1. monoclinic Sr5CaSb4 (C2/m): r2SCAN+rVV10 Sb 5s orbital occupancy per atom 1.8, centroid of the occupied Sb 5s PDOS (E_VBM = 0) -8.96 eV, Sb 5p orbital occupancy per atom 4.9, centroid of the occupied Sb 5p PDOS (E_VBM = 0) -2.11 eV
2. tetragonal Ti4AlGe6Si (I-4m2): r2SCAN zz component of the Al electric-field-gradient tensor in its principal axis system -0.95 ×10²¹ V/m², η of the EFG at Al 0.00, absolute value of the nuclear quadrupole coupling constant of aluminum 3.37 MHz, highest Al NQR frequency 1.01 MHz, zz component of the Si electric-field-gradient tensor in its principal axis system -3.49 ×10²¹ V/m², η of the EFG at Si 0.00
3. Pd4Zn (R-3m): r2SCAN Pd–Zn nearest-neighbor distance 2.58 Å, shortest Pd–Pd bond length 2.78 Å
4. orthorhombic Ni3Pt13 (Amm2): HSE06 theoretical band gap 0.00 eV
5. RaLaFeO4 (I4mm): r2SCAN+U shifted to the HSE06 gap optical absorption edge at 1 μm⁻¹ (direct transitions only) 3.71 eV, theoretical onset energy in excess of the band gap E_g 0.13 eV, optical absorption edge at 10 μm⁻¹ (direct transitions only) 4.09 eV, direct absorption coefficient at 589 nm 0.00 per μm, ideal solar conversion efficiency of a 0.5 micron thick PV cell without phonon-assisted absorption 0.6 %
6. Sc2O2S (Fddd): r2SCAN electron DOS effective mass 1.2 m0, conduction-band effective DOS at 300 K 3.4e+19 cm^-3, energy offset of the second conduction band from the first 0.36 eV, hole effective mass 1.5 m0, m*_DOS,h 1.9 m0, 300 K effective density of valence-band states N_V 6.4e+19 cm^-3
7. tetragonal LaPd2As2 (I4/mmm): r2SCAN As 4s orbital occupancy per atom 1.6, centroid of the occupied As 4s PDOS (E_F = 0) -11.80 eV, As 4p orbital occupancy per atom 3.5, centroid of the occupied As 4p PDOS (E_F = 0) -4.18 eV
8. PtAu2Zn (P4/mmm): r2SCAN CIELAB lightness L* 83, CIELAB a* -4, yellowness (b*) 3, metric chroma C*_ab 5
9. monoclinic C13H14N4OS (P21): r2SCAN+rVV10 conduction-band effective mass along a 2.1 m0, effective electron mass along c* 13 m0, m_e* along b 21 m0
10. triclinic AlPSe2S2 (P1): r2SCAN r²SCAN bandgap excluding SOC 1.96 eV
11. monoclinic PbBrCl5 (C2/c): r2SCAN+rVV10 centroid of the occupied Cl 3p PDOS (E_VBM = 0) -2.12 eV
12. tetragonal Y4ZrIr5 (P4/mmm): r2SCAN plasma frequency 3.89 eV, rms band velocity at the Fermi level 5.23 ×10⁵ m/s, resistivity–mean free path product (ρλ) 19.4 ×10⁻¹⁶ Ω m², lowest Drude plasma frequency 2.82 eV, maximum Drude plasma frequency 5.42 eV, resistivity–mean free path product along the best axis 11.4 ×10⁻¹⁶ Ω m²
13. C7H7Br (P21): r2SCAN+rVV10 C–H nearest-neighbor distance 1.08 Å, shortest C–C bond length 1.39 Å, C–Br nearest-neighbor distance 2.01 Å
14. orthorhombic Ag2GeO3 (P212121): r2SCAN energy spacing of the two uppermost valence bands 0.03 eV
15. Ba2FeTeO6 (C2/m): r2SCAN+U CBM effective mass 0.59 m0
16. tetragonal Zr12AuAl3 (P4/mmm): r2SCAN total DOS at the Fermi energy calculated with SOC 0.85 per eV per atom
17. orthorhombic Sc3InB4 (Pmmm): r2SCAN mean imaginary part of the interband dielectric function from 800 to 2500 nm 20
18. monoclinic La2Al2Ge2C (C2/m): r2SCAN ρλ along the worst axis 138 ×10⁻¹⁶ Ω m²
19. tetragonal Y3Ga2 (P4/mbm): r2SCAN plasma frequency 2.20 eV, rms band velocity at the Fermi level 2.49 ×10⁵ m/s, resistivity–mean free path product (ρλ) 27.5 ×10⁻¹⁶ Ω m², lowest Drude plasma frequency 1.90 eV, maximum Drude plasma frequency 2.70 eV, resistivity–mean free path product along the best axis 19.2 ×10⁻¹⁶ Ω m²
20. orthorhombic ZrGaAl6 (Cmmm): r2SCAN elastic stiffness C11 161 GPa, elastic stiffness C12 71.7 GPa, elastic stiffness C13 78.0 GPa, elastic stiffness C22 164 GPa, elastic stiffness C23 45.9 GPa, elastic stiffness C33 127 GPa
21. RbCdSnBr5 (C2/c): r2SCAN+rVV10 mean atoms-in-molecules (AIM) charge on Rb 0.87 e, mean atoms-in-molecules (AIM) charge on Cd 1.03 e, mean atoms-in-molecules (AIM) charge on Sn 1.21 e, mean atoms-in-molecules (AIM) charge on Br -0.62 e
22. CsKCl2F2 (I4mm): r2SCAN electron DOS effective mass 2.8 m0, conduction-band effective DOS at 300 K 1.2e+20 cm^-3, energy offset of the second conduction band from the first 2.75 eV, hole effective mass 3.1 m0, m*_DOS,h 7.9 m0, 300 K effective density of valence-band states N_V 5.5e+20 cm^-3
23. monoclinic Ba8Ge2P (C2/m): r2SCAN Ba 5d projected DOS at the Fermi level (states/eV per Ba atom) 0.36, Ge 4s projected DOS at the Fermi level (states/eV per Ge atom) 0.006, Ge 4p projected DOS at the Fermi level (states/eV per Ge atom) 0.15, P 3p projected DOS at the Fermi level (states/eV per P atom) 0.063
24. tetragonal Ti4BBi2 (I4/m): r2SCAN plasma frequency 1.84 eV, rms band velocity at the Fermi level 2.18 ×10⁵ m/s, resistivity–mean free path product (ρλ) 34.2 ×10⁻¹⁶ Ω m², lowest Drude plasma frequency 1.53 eV, maximum Drude plasma frequency 2.33 eV, resistivity–mean free path product along the best axis 20.7 ×10⁻¹⁶ Ω m²